| formula | case | functional | remark | harmonic frequency ω [cm⁻¹] |
|---|---|---|---|---|
| bare α-quartz SiO2(0001), closed by siloxane bridges | gain peak (mostly the rock of CH3 bonded to N; the 2nd highest in wavenumber of 3 such) in the infrared difference spectrum (after less before, reacting groups only, field normal to the surface, 20 cm-1 line width) of the step Hf(NEtMe)4 → Hf(NEtMe)3* + NEtMe*, 1.4 nm² cell | r2SCAN+rVV10 | such values missed their lab check in r2SCAN+rVV10; the product may have lower forms | 1125 |